- amorphous InGaZnO4 (cooled at 3 K/ps), In atom (neighbours O at 2.09, 2.19, 2.20 and 2.34 Å; H at 2.02 Å; nearest metal Ga at 3.07 Å; 2.02 Å from the defect) with the most spin in its sphere at an O vacancy with one H 4.1 Å away (charge 0; as H on metal; the missing O was bonded to 1 In, 1 Ga and 1 Zn; the metals nearest to the vacant site are In at 2.2 Å, Zn at 2.3 Å, In at 2.5 Å, Zn at 2.5 Å and Zn at 3.2 Å): HSE06 on r2SCAN geometries (remark: not checked against measurements; a learned potential made the glass; the structure isn't a minimum in HSE06; it may ionize in a larger cell; this method's Ga and In couplings were 30 to 70% too small in two measured radicals; the isotropic part lacks core polarization; this form is never the stable one in HSE06) isotropic ¹¹⁵In hyperfine coupling 2492 MHz, principal ¹¹⁵In hyperfine value (smallest in size) 2434 MHz, principal ¹¹⁵In hyperfine value (middle in size) 2437 MHz, principal ¹¹⁵In hyperfine value (largest in size) 2606 MHz